DFT results

[r2SCAN] Th2Cu7Al3 (001) surface [P2/m, no. 10]: surface energy = 1.50 J/m²
[r2SCAN] ScMn4Al8 (111) surface [I4/mmm, no. 139]: surface energy = 1.62 J/m²
[r2SCAN] LiNd2S3 (103) surface [Immm, no. 71]: surface energy = 0.56 J/m²
[r2SCAN] MgGaF5 (10-1) surface [C2/c, no. 15] (remark: perhaps lowered by a distortion): surface energy = 0.50 J/m²
[r2SCAN] Y4Ge2N (103) surface [I4/mmm, no. 139]: surface energy = 1.12 J/m²
[r2SCAN] Sc5MgIn2 (122) surface [Amm2, no. 38]: surface energy = 1.15 J/m²
[r²SCAN+rVV10] Cu2HgSiTe3S [Cm], (001) surface: surface energy = 0.44 J/m²
[r²SCAN+rVV10] ZnAl2Te4 (100) surface [I-4, no. 82]: surface energy = 0.56 J/m²
[r²SCAN+rVV10] ilmenite-type AgSbO3 (0001) surface: surface energy = 0.48 J/m²
[r2SCAN] SrLaMgSbO6 (011) surface [Pc, no. 7]: surface energy = 1.53 J/m²
[r2SCAN] C15 MgZn2 [Fd-3m], (311) surface: surface energy = 0.97 J/m²
[r2SCAN] CaLaMgTaO6 (101) surface [Pc, no. 7]: surface energy = 1.47 J/m²
[r2SCAN] Mg2ZnS3 (33-1) surface [Cc, no. 9]: surface energy = 0.63 J/m²
[r²SCAN+rVV10] Ca3Au2Bi (01-14) surface [P-3m1, no. 164]: surface energy = 0.71 J/m²
[r2SCAN] Mg2SeS [P-4m2], (201) surface: surface energy = 0.76 J/m²
[r2SCAN] Sc6TeSe2 (011) surface [P21/c, no. 14]: surface energy = 0.80 J/m²
[r2SCAN] Zr2Fe3Si (10-10) surface [P63/mmc, no. 194]: surface energy = 2.39 J/m²
[r2SCAN] LiTbO2 [Pnma], (102) surface: surface energy = 1.24 J/m²
[r2SCAN] Ba2BiInS5 (021) surface [Cmc21, no. 36] (remark: perhaps lowered by a distortion): surface energy = 0.54 J/m²
[r²SCAN+rVV10] LuWN2 (10-1) surface [P-1, no. 2]: surface energy = 1.57 J/m²
[r²SCAN+rVV10] In2Se5 (20-1) surface [C2/m, no. 12]: surface energy = 0.16 J/m²
[r²SCAN+rVV10] CuBe2GaTe4 [I-4], (110) surface (remark: may be polar): surface energy = 0.60 J/m²
[r2SCAN] MgNiAl3 [P4/mmm], (112) surface, no spin: surface energy = 1.17 J/m²
[r2SCAN] Ba4Zn3Ga5 [P-6m2], (11-28) surface: surface energy = 0.69 J/m²
[r2SCAN] MnFeAs (11-22) surface [P-62m, no. 189]: surface energy = 1.09 J/m²
[r²SCAN+rVV10] YHg2Te [Cmcm], (131) surface: surface energy = 0.67 J/m²
[r2SCAN] HfCd (001) surface [P4/nmm, no. 129]: surface energy = 1.02 J/m²
[r²SCAN+rVV10] AgIn2AsSe2 (001) surface [I-4m2, no. 119]: surface energy = 0.32 J/m²
[r2SCAN] alpha-Zn3V2O8 (130) surface: surface energy = 0.69 J/m²
[r2SCAN] CaGdSb [I4/mmm], (001) surface: surface energy = 0.49 J/m²
[r2SCAN] Li5Mg2Ag5 [C2/m], (40-1) surface (remark: perhaps lowered by a distortion): surface energy = 0.73 J/m²
[r2SCAN] Bi2Ti4O11 (100) surface [C2/m, no. 12]: surface energy = 0.85 J/m²